First-principles data

compound	space group	system	theory	remark	result
USiSe	I4/mmm, No. 139	neutral vacancy on the Si sublattice (V<sub>Si</sub>), 30-atom cell, from the pure elements	DFT-PBEsol	-	energy of formation 2.1 eV
Ti6NbMoC4	R3m	Pb substituting for Ti (site 1 of 2), 1 in 12	SCAN+rVV10	-	near-Fermi-level density of states (DOS, window half-width ≈ 0.4 eV) 0.644 states/eV per atom
Sn<sub>2</sub>Au<sub>3</sub>Pd<sub>2</sub>(100) surface	C2/m, No. 12	9.2 Å film	PET-OMat-S (machine-learned potential)	-	surface energy σ 0.8 J/m^2
Zn<sub>6</sub>CuRuCaSr	Cm, No. 8	-	r2SCAN+SOC	-	calculated electronic band gap 0.0 eV
In<sub>5</sub>RbS<sub>8</sub>	C2/m, No. 12	As substitutional on S (As<sub>S</sub>) (site 2 of 4), 12.5% As	DFT-HSE06	-	calculated HOMO-LUMO gap 0.000 eV
Ca<sub>5</sub>Sb<sub>3</sub>	P6<sub>3</sub>/mcm, No. 193	Bi substitutional on Sb (Bi<sub>Sb</sub>), 1 in 12	DFT-r2SCAN	-	cell parameter a 9.067 Å; lattice parameter c 6.999 Å; ⟨d⟩ from the doped site to its 11 NNs 3.489 Å; change in average atomic volume 0.456 %
In5GaP6	C2	neutral P vacancy (site 1 of 3), 36-atom cell, from the pure elements	DFT-PBEsol	doubtful: it relaxed to a cell whose proportions differ from the given one's by over 8%	energy of formation 2.4 eV
Mo<sub>3</sub>RbS<sub>3</sub>	P6<sub>3</sub>/m, No. 176	-	SCAN+rVV10	-	calculated HOMO-LUMO gap 0.000 eV
L12 Cu<sub>3</sub>Pd	-	Ge substitutional on Pd (Ge<sub>Pd</sub>), 1 in 8	DFT-r2SCAN	-	energy of substitution 0.2 eV
CuAgGeSe<sub>3</sub>	Cc, No. 9	-	DFT-HSE06	-	calculated direct gap E<sub>g</sub>,dir 0.499 eV
Cu<sub>2</sub>AgPS<sub>4</sub>	I-42m, No. 121	Hg substitutional on Cu (Hg<sub>Cu</sub>), 1 in 8	DFT-r2SCAN	-	cell parameter a 5.544 Å; lattice parameter c 9.965 Å; ⟨d⟩ from the doped site to its 4 NNs 2.660 Å; change in average atomic volume 3.904 %
BaCo6As4	I4/mmm	-	DFT-r2SCAN	-	near-Fermi-level density of states (DOS, window half-width ≈ 0.4 eV) 0.613 states/eV per atom; shear modulus (VRH average) 65.38 GPa; VRH-averaged elastic modulus E 166.2 GPa; C<sub>11</sub> 222.5 GPa; C<sub>12</sub> 87.12 GPa; C<sub>13</sub> 80.61 GPa
AlGaNiRu	Pmmm, No. 47	Sn substitutional on Al (Sn<sub>Al</sub>), 1 in 8	DFT-r2SCAN	-	near-Fermi-level density of states (DOS, window half-width ≈ 0.4 eV) 0.345 states/eV per atom
MnRbFrF<sub>6</sub>(110) surface	F-43m, No. 216	9.4 Å film	r2SCAN+rVV10	-	net magnetization 0.3 μB/atom
Bi<sub>2</sub>Ca<sub>4</sub>Sb	I-42d, No. 122	neutral Sb on the Bi site (Sb<sub>Bi</sub>), 28-atom cell	SCAN	-	near-Fermi-level density of states (DOS, window half-width ≈ 0.4 eV) 0.571 states/eV per atom
Sc3Hf3MnTe2	P-62m	-	rVV10	-	net magnetization 0.1 μB/atom
Hf2ZrV2Se10	C2/m	sheet, 1 layer	BEEF-vdW	-	net magnetization 0.2 μB/atom
Cu<sub>2</sub>Sc<sub>2</sub>Sr<sub>3</sub>O<sub>5</sub>Se<sub>2</sub>	I4/mmm, No. 139	-	DFT-r2SCAN	-	cell parameter a 4.100 Å; lattice parameter c 26.68 Å
Ga<sub>2</sub>Sc<sub>5</sub>Si	Fmmm, No. 69	neutral Ga on the Sc site (Ga<sub>Sc</sub>) (14-fold site), 32-atom cell, from the pure elements	MS0	doubtful: it includes the strain energy of another functional's geometry	energy of formation 0.0 eV
NiCaRb<sub>2</sub>F<sub>6</sub>	Fm-3m, No. 225	-	DFT (LDA)	doubtful	calculated widest band gap in the vicinity of the Fermi level 2.264 eV
Al<sub>2</sub>CuSe<sub>4</sub>	P-42m, No. 111	Sb substitutional on Se (Sb<sub>Se</sub>), 1 in 16	r2SCAN+SOC	-	near-Fermi-level density of states (DOS, window half-width ≈ 0.4 eV) 0.470 states/eV per atom
IrV<sub>5</sub>	Cmmm, No. 65	-	SG4	-	near-Fermi-level density of states (DOS, window half-width ≈ 0.2 eV) 0.787 states/eV per atom
α-InCuSe<sub>2</sub>	-	As substitutional on Se (As<sub>Se</sub>), 1 in 16	DFT-r2SCAN	-	energy of substitution 1.1 eV
AlHf<sub>2</sub>Si<sub>2</sub>	Immm, No. 71	-	DFT-HSE06	-	calculated electronic band gap 0.0 eV